Computed values

Formula, Case, Functional, Remark, Lowest-formation-energy charge state across the whole amorphous InGaZn4O7 band gap [e]
O vacancy with added H and F near the a-Al2O3/a-InGaZn4O7 interface, 0.2 Å from interface 1 on the amorphous Al2O3 side, hybrid DFT (HSE06), one site in one model; shallow levels aren't counted, 2
V_O with added H near the a-HfO2/a-InGaZn4O7 interface, 0.6 Å from interface 1 on the amorphous InGaZn4O7 side, hybrid DFT (HSE06), one site in one model; shallow levels aren't counted; the passivant doesn't stay bonded at the defect; a nearby site is lower; a lower state of another sort isn't counted; includes a wider rearrangement of the stack; its depth differs with its charge, 3